- rhombohedral BiSbTe₃ (space group R3m, no. 160), sheet, 2 ML: PBE+D3(BJ) (remark: doubtful) ionization potential (IP) 4.76 eV
- orthorhombic SnSiO₄ (space group Cmmm, no. 65), (0 1 0) slab, thickness t = 9.6 Å: HSE06@PBE ionization potential (IP) 8.26 eV
- portlandite CaH₂O₂, sheet, 1-layer: HSE06@PBE ionization potential (IP) 6.34 eV
- 1T-HfS2 (space group P-3m1), sheet, 2 layers: HSE06@PBE ionization potential (IP) 6.92 eV